| Crystal | Space group | System | Functional | Remark | Electron affinity [eV] |
|---|---|---|---|---|---|
| Ga2TeSe | P3m1 | sheet, 2 layers | MS2 | doubtful: the run may have ended in a false, metastable or unconverged electronic or spin state | 3.73 |